r²SCAN run on Ba2CuSi2O7 (P-421m), Sb(Si), 1 out of 8 finished: substitution energy = 6.20 eV
PET-MAD-S 1.6 (machine-learned potential) run on BaTeSe (Imm2), (100) slab, d_slab = 8.7 Å finished: surface energy = 0.49 J/m²